Simulation summary

We ran r2SCAN on neutral gold on the lanthanum site in AuGa4La2Pd3 in #115 (30-atom cell, chemical potentials of the pure elements) and found that its formation enthalpy is 3.31 eV.
When neutral zinc on the mercury site in Cd2HgS4Zn in #82 (32-atom cell, chemical potentials of the pure elements) is calculated with LDA (remark: doubtful: it includes the strain energy of another functional's geometry), the formation enthalpy is -0.93 eV.
We ran PBEsol+D3(BJ) on a neutral S vacancy (site 2 of 3) in CdHgSTe in P3m1 (36-atom cell, from the pure elements) (remark: doubtful: it includes the strain energy of another functional's geometry) and found that its formation enthalpy is 2.81 eV.
When a neutral missing magnesium atom (next to 5 Al, 8 Mg and 1 Sr) in Al5Mg7Sr in #8 (26-atom cell, chemical potentials of the pure elements) is calculated with HSE06 (remark: doubtful: it includes the strain energy of another functional's geometry), the formation enthalpy is 0.95 eV.
When a neutral Se-on-Hg antisite (site 2 of 2) in Hg2Zn3Se5 in Cm (30-atom cell, from the pure elements) is calculated with r2SCAN, the formation enthalpy is 1.52 eV.
We ran r2SCAN+SOC on a neutral missing aluminum atom (next to 2 As and 2 Sb) in AlAsIn2Sb2 in #6 (24-atom cell, chemical potentials of the pure elements) (remark: doubtful: it includes the strain energy of another functional's geometry) and found that its formation enthalpy is 2.67 eV.
When neutral nickel on the copper site in AgCu2Ni in #123 (32-atom cell, chemical potentials of the pure elements) is calculated with AM05 (remark: doubtful: it includes the strain energy of another functional's geometry), the formation enthalpy is 0.27 eV.
When a neutral C vacancy in CsCO3 in R-3c (40-atom cell, from the pure elements) is calculated with MACE-MPA-0 (machine-learned potential) (remark: doubtful: it relaxed to a cell whose proportions differ from the given one's by over 8%), the formation enthalpy is 6.70 eV.
We ran HSE06 on a neutral Ga vacancy in HfGaS in P4/nmm (24-atom cell, from the pure elements) (remark: doubtful: it includes the strain energy of another functional's geometry) and found that its formation enthalpy is 1.42 eV.
We ran r2SCAN on a neutral Mg vacancy (site 1 of 2) in Mg4CdZnSe6 in P2/m (24-atom cell, from the pure elements) and found that its formation enthalpy is 4.32 eV.
When a neutral germanium self-interstitial in Ge2Sc2Te5 in #160 (36-atom cell, chemical potentials of the pure elements) is calculated with SevenNet-l3i5 (machine-learned potential) (remark: doubtful: it includes the strain energy of another functional's geometry), the formation enthalpy is 0.84 eV.
We ran r2SCAN on a neutral oxygen interstitial in AlMo6Ti in #12 (24-atom cell, chemical potentials of the pure elements) and found that its formation enthalpy is -1.82 eV.
When a neutral missing aluminum atom in AlZn7 in #12 (Al-rich environment, 32 atoms per supercell) is calculated with PET-OMat-S (machine-learned potential), the formation enthalpy is 0.28 eV.
We ran PET-OMAD-S (machine-learned potential) on a neutral nitrogen interstitial in Ru3Si2W in #123 (24-atom cell, chemical potentials of the pure elements) and found that its formation enthalpy is -0.74 eV.
We ran r2SCAN+D3(BJ) on a neutral xenon interstitial in Br2N3S2V in #2 (32-atom cell, chemical potentials of the pure elements) and found that its formation enthalpy is 1.44 eV.
We ran HSE06 on a neutral missing germanium atom in BaGe2IrPt in #119 (25-atom cell, chemical potentials of the pure elements) (remark: doubtful: it includes the strain energy of another functional's geometry) and found that its formation enthalpy is 1.79 eV.
We ran rVV10 on a neutral missing selenium atom (site 2 of 3) in In4SSe3 in #164 (48-atom cell, chemical potentials of the pure elements) and found that its formation enthalpy is 2.05 eV.
We ran vdW-DF2 on neutral zinc on the palladium site in PdSr2Zn in #160 (28-atom cell, chemical potentials of the pure elements) (remark: doubtful: it includes the strain energy of another functional's geometry) and found that its formation enthalpy is 1.27 eV.
When neutral thallium on the potassium site in KSTl in #11 (36-atom cell, chemical potentials of the pure elements) is calculated with PET-MAD-S 1.6 (machine-learned potential), the formation enthalpy is 1.51 eV.
When a neutral missing palladium atom (site 2 of 2) in Pd3Pt5 in #123 (Pt-rich environment, 32 atoms per supercell) is calculated with PBEsol, the formation enthalpy is 1.20 eV.
When a neutral Nb-on-V antisite in Nb2VAu2 in I4/mmm (25-atom cell, from the pure elements) is calculated with r2SCAN, the formation enthalpy is -0.12 eV.
We ran r2SCAN+D3(BJ) on neutral aluminum on the arsenic site (site 2 of 6) in Al4As6GaIn in #156 (48-atom cell, chemical potentials of the pure elements) (remark: doubtful) and found that its formation enthalpy is 3.91 eV.
We ran SCAN+rVV10 on neutral francium on the rubidium site in FrRbSb3 in #69 (30-atom cell, chemical potentials of the pure elements) (remark: doubtful: it includes the strain energy of another functional's geometry) and found that its formation enthalpy is -0.02 eV.
When a neutral missing antimony atom in Bi2Hf3Pd4Sb2 in #42 (33-atom cell, chemical potentials of the pure elements) is calculated with r2SCAN+SOC (remark: doubtful: it includes the strain energy of another functional's geometry), the formation enthalpy is 4.27 eV.